monoclinic Zn4In4PO9 in Cm, far configuration | DFT-HSE06 (remark: doubtful: the moment doesn't fit the electron count, so bands are partly filled on this k-mesh) | net spin moment of the cell 1.5 μB | largest spin moment on one atom 0.481 μB
ZrTe, neutral antisite zirconium on the tellurium sublattice in a sheet, 36-atom supercell | DFT-r2SCAN (remark: doubtful) | net spin moment of the cell 2.001 μB
CaGeO3 wollastonite, platinum-for-germanium substitution (site 2 of 3), sublattice concentration 1/6 | DFT-r2SCAN | net spin moment of the cell 2 μB | largest spin moment on one atom 0.698 μB
double perovskite NaLa2RuO6, calcium-for-sodium substitution, sublattice concentration 1/4 | AM05 (remark: not the ground state) | net spin moment of the cell 11 μB | largest spin moment on one atom 1.816 μB
LiF2H in R-3m, neutral H vacancy, 32-atom cell | DFT (LDA) | net spin moment of the cell 1 μB | largest spin moment on one atom 0.364 μB
monoclinic Ti2PtPdGe2 in Pm, neutral germanium vacancy (site 7 of 8), 48-atom supercell | DFT-r2SCAN (remark: doubtful) | net spin moment of the cell 0.222 μB | largest spin moment on one atom 0.086 μB
hexagonal perovskite BaNiO3, arsenic-for-nickel substitution, sublattice concentration 1/6 | WC | net spin moment of the cell 1 μB | largest spin moment on one atom 0.313 μB
monoclinic InGa6P4As3 in Cm, neutral arsenic vacancy (site 3 of 3), 42-atom supercell | DFT (LDA) (remark: doubtful) | net spin moment of the cell 0.481 μB | largest spin moment on one atom 0.107 μB
InGaZnO4 in R3m, Li substituting for In, 1 in 4 | DFT-r2SCAN | net spin moment of the cell 2 μB | largest spin moment on one atom 0.553 μB
cubic InAs in F-43m, niobium-for-indium substitution, 6.25% Nb substitution | DFT-PBEsol | net spin moment of the cell 1.926 μB | largest spin moment on one atom 1.103 μB
orthorhombic LiH2OCl in Pmma, selenium-for-chlorine substitution, sublattice concentration 1/8 | DFT-r2SCAN | net spin moment of the cell 1 μB | largest spin moment on one atom 0.468 μB
tetragonal MnAgIn2Te4 in I-42m, rhenium-for-manganese substitution, sublattice concentration 1/4 | DFT-HSE06 | net spin moment of the cell 15.01 μB | largest spin moment on one atom 4.601 μB